Simulation summary

When the IrAl(110) slab with one O atom substituted at the Al site 2.2 Å below its Al/Ir-terminated surface (O moves off-site on relaxation) is calculated with rev-vdW-DF2 (remark: this method missed its lab check on pure metals; metastable, as the impurity lies over 1 eV lower away from the site), the E_f(O_Al) referenced to H₂O(g) − H₂(g) and solid Al is 6.15 eV.
We ran transition-state theory on optB88-vdW//r2SCAN+rVV10 on the reaction Ru(tmm)(CO)3 → C7H5O3Ru* + H* (by C-H scission; Ru(tmm)(CO)3 = tricarbonyl(trimethylenemethane)ruthenium) at a full inhibitor layer of 1-hexyne (bound by BuCCH → C6H9* + ½ H2; 6.3 per nm²), less one molecule per cell, on clean (0001) facet of Ru (1.57 nm² slab cell, gas phase at 10 Pa) (remark: not checked against measurements; with estimated vibrations) and found that its Arrhenius Ea of the reaction from the adsorbed state at 250 °C is 2.70 eV, its log10 of the first-order rate constant for reaction of the adsorbed species, in s⁻¹, at 250 °C is -13.5, its log10 of the backward rate constant (s⁻¹) at 250 °C is 10.7 and its log10 of the reaction probability per surface collision at 250 °C is -26.7.
When O solute at the bcc Mo Σ3 (110) twist boundary (interstitial dopant, areal concentration 4.75×10¹⁸ m⁻²) is calculated with DFT-r2SCAN, the minimum O-Mo distance is 2.06 Å, the O solute Bader net charge is -1.28 e and the grain boundary expansion relative to the clean boundary, measured along the boundary normal is 0.25 Å.
When germanium-site barium (BaGe) in alpha-germanium telluride [R3m, rhombohedral] (under the most favourable growth conditions for the dopant, Δμ_Ba = -4.39 eV and Δμ_Ge = 0 eV relative to the elemental phases) is calculated with r2SCAN+rVV10 with HSE06 band edges (remark: not checked against measurements), the defect formation energy ΔHD,q (q = 0, EF = EV) is 1.56 eV and the formation energy (EF = Eg/2) is 1.56 eV.
When the hydrogen interstitial (Hᵢ) in monoclinic hafnium oxide [P2₁/c, monoclinic] (spin magnetic moments of 1 and 0 μB in charge states 0 and -1, respectively) is calculated with HISS + one-dimensional multiphonon theory with HSE06 coupling (remark: one charge is never the lowest (negative U); one vibration describes it poorly; depends on where the coupling is taken; such values missed their lab check badly, and real capture can be far faster), the electron capture cross section by direct multiphonon emission at 300 K for the defect in charge state 0 is 9.5e-18 cm².
We ran PBE0-D3(BJ)/SMD//B3LYP-D4 on Y–O bond cleavage in Y(OH)F(H₂O)-OY(OH)₂(H₂O) (a cluster model of Y₂O₃) by HF together with H₃O⁺ in aqueous solution (microsolvated by 3 additional H2O, c(preassociated etchant) = 1 mol/L, entering ligand first adds to the metal center) (remark: this method missed its lab check; the change with temperature is unreliable; rough, as its top isn't a saddle; the metal has fewer neighbors than in many solids, so may react far more easily than its film; the metal may hold too few waters; ωB97M-V's barriers on metals are below measured ones; forms with a further bridge, which can be much lower, were left out) and found that its log10 of the pseudo-first-order Eyring rate constant per bond in s⁻¹ at 80 °C and 1 mol/L preassociated etchant is 6.7.
We ran r2SCAN+rVV10 on the reaction O-H* + O-Ti(NMe2)3* → (O)2Ti(NMe2)2* + HNMe2 (later ligand exchange; following O-H* + Ti(NMe2)4 → O-Ti(NMe2)3* + HNMe2; the grafted Ti is bonded to one O of the surface) on hydroxylated anatase TiO₂(001) (4.7 terminal OH nm⁻²) (surface cell area 1.28 nm²) (remark: this method missed its lab check on barriers; may be largely strain) and found that its activation barrier from an intermediate is 0.06 eV, its energy barrier of the reverse surface reaction, from adsorbed products is 0.37 eV and its maximum uphill energy along the full pathway through desorption, from any state to any later one is 0.34 eV.
When a surface Al atom (bonded to 5 O; 2.4 Å below the adsorbate-free surface's top heavy atom) beside intact adsorbed HfCl4 on clean surface of Al₂O₃ in the amorphous phase (adsorbed at an areal density of 0.90/nm²) is calculated with r2SCAN ΔSCF on r2SCAN+rVV10 geometries (remark: its lab check passed, but had no case like this; one small patch, and a learned potential made the glass; its calibration, in a metal, may not carry over; at best metastable, as a reacted form is lower), the binding energy Eb of the aluminum 2p3/2 level with respect to the vacuum level of the surface without adsorbates (calibrated to one measured line) is 80.32 eV.
When CF₂ adsorbed on F-terminated Si(100)-(2×1) with one F per dimer atom (molecularly adsorbed at 0.85 per nm²) is calculated with ωB97M-V//r2SCAN+rVV10 (remark: not checked against measurements; at best metastable, as a reacted form is lower in r2SCAN+rVV10), the Ead (negative values indicate attraction to the surface) is -0.35 eV.
When a Si atom (bonded to N and 3 C; one of 2 alike) of intact adsorbed SiMe3(NHSiMe3) on bare Rh(111) (coverage 1.01 per nm²) is calculated with PBEsol ΔSCF on r2SCAN+rVV10 geometries (remark: not checked against measurements; at best metastable, as a reacted form is lower), the core-level Si 2p3/2 binding-energy shift (relative to Si bonded to N and 3 C in gaseous SiMe3(NHSiMe3), after adding the adsorbate-free surface's work function) is -0.49 eV.
We ran DFT-r2SCAN on a Ga atom (bonded to 4 O; to 5 O without the defect; 2.42 Å from the defect) at an O vacancy (charge 0; the missing O was bonded to 1 In and 2 Ga; nearest metals Ga at 1.6 Å, In at 1.7 Å, Ga at 2.4 Å, Zn at 2.6 Å and In at 3.4 Å) in a-InGaZnO (In:Ga:Zn = 3:1:1) (remark: such values missed their lab check; a learned potential made the glass) and found that its C_Q(⁷¹Ga) is -11.7 MHz and its electric field gradient asymmetry parameter is 0.42.
We ran RPBE//rev-vdW-DF2 on Cu(cyclo[CCH2CH2CHCHCH2CH2CH])(hfac) adsorbed on Al-terminated θ-CuAl2(001) (hfac: hexafluoroacetylacetonate) (remark: the same calculation in rev-vdW-DF2 missed its lab check; the surface itself rearranges) and found that its formation energy referenced to solid Cu and gas-phase CH₄, H₂O, HF and H₂ is 19.97 eV.